| Formula | Symmetry | System | Functional | Remark | Result |
|---|---|---|---|---|---|
| Pt$_3$InC | Pm$\bar{3}$m | - | WC | - | density of states N(E) averaged over approximately E$_F$ ± 0.2 eV 0.465 states/eV per atom |
| PdCu | R$\bar{3}$m | at the lattice parameters of PdAg | DFT-r2SCAN | - | density of states N(E) averaged over approximately E$_F$ ± 0.2 eV 0.522 states/eV per atom; average band velocity magnitude at E$_F$ 6.008 10⁵ m/s; Drude plasma energy ħω_p averaged over directions 6.062 eV; free-carrier plasma energy in the ab plane 6.240 eV; c-axis Drude plasma frequency 5.689 eV; orientation-averaged ρλ product 9.129 10⁻¹⁶ Ω m² |
| Ti$_5$Re$_3$ | P4/mmm | - | r2SCAN+SOC | - | density of states N(E) averaged over approximately E$_F$ ± 0.2 eV 1.141 states/eV per atom |
| Y2Ir2In | Immm | +3% biaxial strain in the (100) plane, other dimensions held | optB88-vdW | - | density of states N(E) averaged over approximately E$_F$ ± 0.2 eV 0.744 states/eV per atom |
| Ra$_2$ZnSO$_6$ | Fm$\bar{3}$m | - | DFT-r2SCAN | - | density of states N(E) averaged over approximately E$_F$ ± 0.2 eV 0.342 states/eV per atom |
| MgInCu$_3$Ag | R3m | - | DFT-PBEsol | - | density of states N(E) averaged over approximately E$_F$ ± 0.2 eV 0.430 states/eV per atom; Hill shear modulus 37.51 GPa; Young's modulus (Voigt–Reuss–Hill average) 100.7 GPa; stiffness matrix element C11 165.1 GPa; stiffness matrix element C12 92.68 GPa; stiffness matrix element C13 69.51 GPa |
| VC | Cmcm | on the lattice of VB | DFT-PBEsol | - | density of states N(E) averaged over approximately E$_F$ ± 0.2 eV 0.760 states/eV per atom; average band velocity magnitude at E$_F$ 3.721 10⁵ m/s; Drude plasma energy ħω_p averaged over directions 6.301 eV; orientation-averaged ρλ product 5.631 10⁻¹⁶ Ω m² |
| In$_3$AsSb$_2$ | P3m1 | - | WC | - | density of states N(E) averaged over approximately E$_F$ ± 0.2 eV 0.051 states/eV per atom |
| Al2Cu | Pmmm | - | DFT-HSE06 | - | density of states N(E) averaged over approximately E$_F$ ± 0.2 eV 0.216 states/eV per atom |
| Ti$_2$PtIrCu$_2$Al$_2$ | P$\bar{4}$m2 | - | DFT-HSE06 | doubtful: the average over energy may be far from the value at the Fermi level itself, and can even change the other way | density of states N(E) averaged over approximately E$_F$ ± 0.2 eV 0.503 states/eV per atom |
| VZnGa$_2$ | P4/mmm | - | DFT-HSE06 | - | density of states N(E) averaged over approximately E$_F$ ± 0.2 eV 0.318 states/eV per atom; electron spin polarization in an energy window around E$_F$ 20.95 %; Hill shear modulus 62.19 GPa; Young's modulus (Voigt–Reuss–Hill average) 153.7 GPa; stiffness matrix element C11 173.2 GPa; stiffness matrix element C12 49.19 GPa |
| La2AgIn3 | P3m1 | at 3 GPa | HISS | - | density of states N(E) averaged over approximately E$_F$ ± 0.2 eV 0.125 states/eV per atom |
| ordered In$_{0.5}$Ga$_{0.5}$As$_{0.75}$Sb$_{0.25}$ | R3m | - | r2SCAN+D3(BJ) | - | density of states N(E) averaged over approximately E$_F$ ± 0.2 eV 0.027 states/eV per atom |
| ordered Zr$_{0.5}$Ti$_{0.5}$NiGe$_2$ | P4mm | under 20 GPa | DFT-HSE06 | - | density of states N(E) averaged over approximately E$_F$ ± 0.2 eV 0.420 states/eV per atom |
| ordered Hf$_{0.5}$Zr$_{0.5}$SeTe | Cm | - | optPBE-vdW | - | density of states N(E) averaged over approximately E$_F$ ± 0.2 eV 0.190 states/eV per atom |
| Rh3CuAl4 | P4/mmm | - | DFT-HSE06 | - | density of states N(E) averaged over approximately E$_F$ ± 0.2 eV 0.163 states/eV per atom |